DFT results

Within r2SCAN, Ti3Al7 (#12) is found to have a volume of 16 Å³/atom. Within r2SCAN, BaSrH2F6 (C2/c) is found to have a volume of 13 Å³/atom. Within r²SCAN+rVV10, RbHgSe (#25) is found to have a volume of 42 Å³/atom. MgHf2Ti2 (Cmmm) was studied in r2SCAN, where its volume equals 20 Å³/atom. Hf2ZnB2 (#65) was studied in r2SCAN, where its volume equals 13 Å³/atom. CaLaIr4Ga4 (#123) was studied in r2SCAN, where its volume equals 18 Å³/atom. Ba3NiRuSbO9 (#164) was studied in r²SCAN+U, where its volume equals 14 Å³/atom. Within r2SCAN, Sc6HfAl (#123) is found to have a volume of 23 Å³/atom. Within r2SCAN, Rb3YAc2O6 (C2/m) is found to have a volume of 20 Å³/atom. Within r2SCAN, Co4Be3B (#123) is found to have a volume of 8 Å³/atom. Within r2SCAN, PtCrRhO6 (#163) is found to have a volume of 10 Å³/atom. La7Pt2Ag2 (#44) was studied in r2SCAN, where its volume equals 31 Å³/atom. Within r2SCAN, TiNb2 (I4/mmm) is found to have a volume of 18 Å³/atom. Within r2SCAN, NaCa3OsO6 (#167) is found to have a volume of 13 Å³/atom. Hf2Ni3PdAl2 (P-4m2) was studied in r2SCAN, where its volume equals 14 Å³/atom. Within r2SCAN, BaCaGaGe (#38) is found to have a volume of 31 Å³/atom.